Calculated properties

According to rev-vdW-DF2, the band of the bend of OH bonded to Zn (one mode per cell) at the reacting site before the step Zn-O-H* + Hf(NMe2)4 → Zn-O-Hf(NMe2)3* + HNMe2 (earlier: ZnMe2 binds at O-H and loses Me as CH4, then H2O replaces the grafted group's Me with OH, releasing CH4) on α-cristobalite SiO2(101) surface with 4.9 single silanol groups per nm² (slab model with a cell area of 1.6 nm²) (remark: such values missed their lab check in r2SCAN+rVV10) has a harmonic frequency ω of 790 cm⁻¹.